Calculated properties

Compound & Space group & System & Theory & Shear modulus [GPa] & Tensile modulus [GPa] & expt. \\
\hline
Ti$_4$VS$_5$ & P$\bar{6}$m2, hexagonal & no spin & r2SCAN & 113 & 272 & - \\
RbBiMgNiO6 & P312 & - & r2SCAN+rVV10 & 28 & 72 & - \\
NaSiH3 & Pnma & - & r2SCAN & 9.8 & 25 & - \\
NaPd2CuZn2 & Cmmm & - & r2SCAN & 41.7 & 109 & - \\
CaHgF$_4$ & P4/mmm, tetragonal & - & r2SCAN & 29 & 79 & - \\
LiGa2IBr6 & C2 & - & r2SCAN+rVV10 & 3 & 8.1 & - \\
Hf$_2$Ni$_7$ & C2/m, monoclinic & - & PBE & 79 & 208 & - \\
Fe$_4$Ni$_5$Ge$_3$ & Imm2, orthorhombic & - & r2SCAN & 44.7 & 124 & - \\
Rb$_2$TiN$_2$ & Ibam, orthorhombic & - & r2SCAN+rVV10 & 16 & 42 & - \\
Heusler MgNi$_2$In & Fm$\bar{3}$m, cubic & - & r2SCAN & 43.6 & 117 & - \\
B2 LaHg & - & no spin & r2SCAN & 13 & 37 & - \\
CaMg$_2$ & P6$_3$/mmc, hexagonal & - & PBE & 20 & 50 & shear modulus 21.3 GPa (Voigt average from measured stiffnesses) \\
La$_2$CdBi$_4$ & P$\bar{4}$m2, tetragonal & no spin & r2SCAN & 23 & 59 & - \\
Cs3BaMg2Bi3 & Pmmn & - & r2SCAN+rVV10 & 7 & 20 & - \\
Ca$_2$Pd$_2$In & P4/mbm, tetragonal & - & r2SCAN & 23 & 62 & - \\
Ho$_3$Au$_4$ & R$\bar{3}$, rhombohedral & - & PBE & 28.8 & 78 & - \\
orthorhombic chromium monoboride & - & - & PBE & 223 & 536 & - \\
EuMgMo$_2$N$_4$ & P$\bar{3}$m1, trigonal & - & r2SCAN & 164 & 402 & - \\
HoScO$_2$Br$_2$ & Pmma, orthorhombic & - & r2SCAN+rVV10 & 27.7 & 68.6 & - \\
YbPdAs & P63/mmc & - & r2SCAN & 33.5 & 89.4 & - \\
Mg$_3$ZnO$_3$F$_2$ & P3m1, trigonal & - & r2SCAN+rVV10 & 44 & 111 & - \\
VReGa$_8$ & Pm$\bar{3}$m, cubic & - & r2SCAN & 71 & 173 & - \\
EuRe$_2$B$_6$ & Cmmm, orthorhombic & - & PBE & 157 & 384 & - \\
BaHgPb & P6$_3$mc, hexagonal & - & r2SCAN & 16 & 40 & - \\